First-principles data

With r2SCAN+rVV10 shifted to the HSE06 gap, we obtain for Na2YAcS4 (P2/m) a refractive index at 589 nm normal to the bc plane of 2.21, a n (E ∥ b, λ = 589 nm) of 2.32 and a refractive index nc at 589 nm of 2.34.
Calculations on Ba(NO2)2·H2O (P65) with r2SCAN shifted to the HSE06 gap yield a refractive index perpendicular to the c axis at 589 nm of 1.69 and a refractive index nc at 589 nm of 1.55.
Calculations on Lu3TaO7 (P-1) with r2SCAN shifted to the HSE06 gap yield a n(589 nm) at 27° from c of 2.03, an index of refraction at 39° to the a-axis for a wavelength of 589 nm of 2.04 and an index of refraction at 589 nm along a principal axis tilted 26° from b of 2.09.
With r2SCAN+rVV10 shifted to the HSE06 gap, we obtain for AuIrF6 (P-1) a n(589 nm) at 54° from c of 2.65, an index of refraction at 30° to the a-axis for a wavelength of 589 nm of 1.81 and a n(589 nm) at 36° from c of 4.22.
Calculations on PbTaSbO6 (P-31c) with r2SCAN shifted to the HSE06 gap yield a refractive index perpendicular to the c axis at 589 nm of 2.14 and a refractive index nc at 589 nm of 2.09.
Calculations on EuCrO4(OH) (P21/c) with r2SCAN shifted to the HSE06 gap yield a n (E ∥ b, λ = 589 nm) of 2.07, an index of refraction at 10° to the a-axis for a wavelength of 589 nm of 2.09 and a n (λ = 589 nm, E nearly ⊥ ab) of 2.13.
With r2SCAN+rVV10 shifted to the HSE06 gap, we obtain for Cs2SrBrCl3 (Immm) a n (E ∥ a, λ = 589 nm) of 1.60, a n (E ∥ b, λ = 589 nm) of 1.61 and a refractive index nc at 589 nm of 1.61.
Calculations on Ca2(HF)2(AsF6)(HF2)2F (P4322) with r2SCAN shifted to the HSE06 gap yield a refractive index perpendicular to the c axis at 589 nm of 1.40 and a refractive index nc at 589 nm of 1.42.
With r2SCAN shifted to the HSE06 gap, we obtain for La2AgPtO6 (C2/m) a n(589 nm) at 27° from c of 2.22, an index of refraction at 589 nm along a principal axis tilted 11° from b of 2.69 and an index of refraction at 55° to the a-axis for a wavelength of 589 nm of 2.68.
With r2SCAN shifted to the HSE06 gap, we obtain for K3PdRh3O8 (R-3m) a refractive index perpendicular to the c axis at 589 nm of 3.44 and a refractive index nc at 589 nm of 2.22.
Calculations on SmBiO3 (C2/m) with r2SCAN shifted to the HSE06 gap yield a n (λ = 589 nm, E nearly ⊥ bc) of 2.28, a n(589 nm) at 7° from c of 2.34 and a n (E ∥ b, λ = 589 nm) of 2.35.
With r2SCAN+rVV10 shifted to the HSE06 gap, we obtain for Pa2Br5 (P21/m) a n(589 nm) at 36° from c of 1.71, an index of refraction at 34° to the a-axis for a wavelength of 589 nm of 2.15 and a n (E ∥ b, λ = 589 nm) of 3.24.
Calculations on Ag2NbV2S6 (P-1) with r2SCAN shifted to the HSE06 gap yield an index of refraction at 49° to the a-axis for a wavelength of 589 nm of 1.54, an index of refraction at 589 nm along a principal axis tilted 20° from b of 2.34 and a n(589 nm) at 5° from c of 2.79.
Calculations on BaV2O6 (P21/c) with r2SCAN shifted to the HSE06 gap yield a n (λ = 589 nm, E nearly ⊥ bc) of 2.25, a n (E ∥ b, λ = 589 nm) of 2.31 and a n(589 nm) at 10° from c of 2.40.
With r2SCAN+rVV10 shifted to the HSE06 gap, we obtain for C6H10O3N2·H2O (P1) an index of refraction at 589 nm along a principal axis tilted 46° from b of 1.52, an index of refraction at 589 nm along a principal axis tilted 44° from b of 1.62 and a n(589 nm) at 42° from c of 1.75.
Calculations on TlReOCl4 (C2/m) with r2SCAN+rVV10 shifted to the HSE06 gap yield a n (E ∥ b, λ = 589 nm) of 0.79, a n (λ = 589 nm, E nearly ⊥ bc) of 2.30 and a n(589 nm) at 5° from c of 2.72.